Computed values

We ran DFT (LDA) on Hg₃STe₂(010) surface in Cmc2₁ (11.5 Å thin film) (remark: doubtful: it includes the strain energy of another functional's geometry) and found that its surface energy is 0.24 J/m².
When the (100) surface of MnCo5Zn2 in I4/mmm (4.0 Å film) is calculated with DFT-PBEsol, the surface energy is 2.05 J/m².
When the (101) surface of ThCr2Si2-type BaRu2As2 in I4/mmm (3.9 Å film) is calculated with PET-OMAD-S (machine-learned potential), the surface energy is 1.34 J/m².
We ran DFT-PBEsol on the (110) surface of Pd8Cu in I4/mmm (5.8 Å film) and found that its surface energy is 1.89 J/m².
When the (110) surface of Ru2PtCuAl2 in P4/mmm (8.5 Å film) is calculated with DFT-PBEsol, the surface energy is 1.96 J/m².
When YNi₂SiP(100) surface in I4mm (7.7 Å thin film) is calculated with DFT-HSE06 (remark: doubtful: it includes the strain energy of another functional's geometry), the surface energy is 1.84 J/m².
When Au₂Cu₃InSn₆(10-10) surface in P-3m1 (7.4 Å thin film) is calculated with WC (remark: doubtful: it includes the strain energy of another functional's geometry), the surface energy is 0.69 J/m².
When the (001) surface of MgScGa in Pnma (12.4 Å film) is calculated with PET-OMAD-S (machine-learned potential), the surface energy is 1.27 J/m².
When the (101) surface of BaIr2B2 in I4/mmm (7.4 Å film) is calculated with DFT-PBEsol, the surface energy is 1.61 J/m².
When Sr₂OPo(001) surface in P4/nmm (9.5 Å thin film) is calculated with DFT-HSE06, the surface energy is 0.23 J/m².
We ran r²SCAN+rVV10 on Zr₂CoSi(010) surface in Pmc2₁ (10.6 Å thin film) and found that its surface energy is 2.31 J/m².
When WAg(110) surface in Cmme (10.3 Å thin film) is calculated with OFR2 (remark: doubtful: it includes the strain energy of another functional's geometry), the surface energy is 2.01 J/m².
When ZrTa₂WC₄(100) surface in I-4m2 (11.2 Å thin film) is calculated with DFT-r2SCAN, the surface energy is 1.45 J/m².
We ran DFT-HSE06 on CdSn₃Te₄(110) surface in P4/mmm (6.2 Å thin film) (remark: doubtful: it includes the strain energy of another functional's geometry) and found that its surface energy is 0.11 J/m².
When Na₂ZrSe₃(010) surface in C2/m (12.0 Å thin film) is calculated with DFT-PBEsol, the surface energy is 0.71 J/m².
We ran DFT-r2SCAN on W₂PtPd₃(110) surface in Pmm2 (9.0 Å thin film) and found that its surface energy is 2.10 J/m².
When Sc₂ZrIn(100) surface in I4/mmm (6.6 Å thin film) is calculated with BEEF-vdW, the surface energy is 1.40 J/m².
We ran PET-OMAD-S (machine-learned potential) on ScAg₂Zn(110) surface in P4mm (9.4 Å thin film) and found that its surface energy is 1.09 J/m².
When the (100) surface of Fe3Pt4Ni2 in C2/m (15.7 Å film) is calculated with AM05 (remark: doubtful: it includes the strain energy of another functional's geometry), the surface energy is 2.65 J/m².
When Pd₈SbSe₂(100) surface in C2/m (7.0 Å thin film) is calculated with DFT-r2SCAN, the surface energy is 0.58 J/m².
When Ta₂Co₂AlSb(110) surface in I-42d (4.1 Å thin film) is calculated with optPBE-vdW (remark: doubtful: it includes the strain energy of another functional's geometry), the surface energy is 2.17 J/m².
When RuRhCo(110) surface in I4mm (9.3 Å thin film) is calculated with DFT-HSE06 (remark: doubtful: it includes the strain energy of another functional's geometry), the surface energy is 2.16 J/m².
When Nb₂Ru(11-20) surface in P-3m1 (6.7 Å thin film) is calculated with DFT-r2SCAN, the surface energy is 2.54 J/m².
When W₄Cr₅(100) surface in I4/mmm (8.9 Å thin film) is calculated with DFT-HSE06 (remark: doubtful: it includes the strain energy of another functional's geometry), the surface energy is 3.94 J/m².
When MgZnGa(100) surface in C2/m (11.3 Å thin film) is calculated with DFT-HSE06 (remark: doubtful: it includes the strain energy of another functional's geometry), the surface energy is 0.82 J/m².
We ran HISS on the (110) surface of Hf2NbAg in P4/mmm (7.1 Å film) (remark: doubtful: it includes the strain energy of another functional's geometry) and found that its surface energy is 2.04 J/m².
We ran BEEF-vdW on the (110) surface of La5InSe4 in I4/m (13.7 Å film) (remark: doubtful: it includes the strain energy of another functional's geometry) and found that its surface energy is 0.74 J/m².
We ran WC on Y₆GeTe₃Se₂(010) surface in C2/m (6.2 Å thin film) (remark: doubtful: it includes the strain energy of another functional's geometry) and found that its surface energy is 0.93 J/m².
When BiGaTeO₆(11-20) surface in P312 (7.8 Å thin film) is calculated with DFT-PBEsol, the surface energy is 1.12 J/m².
We ran PET-MAD-S 1.6 (machine-learned potential) on the (100) surface of AgCu in P4/nmm (5.7 Å film) and found that its surface energy is 1.34 J/m².
We ran DFT-r2SCAN on LiN₃(11-20) surface in R-3m (9.7 Å thin film) and found that its surface energy is 0.22 J/m².
We ran sX-LDA on LiAuH₂(11-20) surface in R-3m (11.0 Å thin film) (remark: doubtful: it includes the strain energy of another functional's geometry) and found that its surface energy is 0.37 J/m².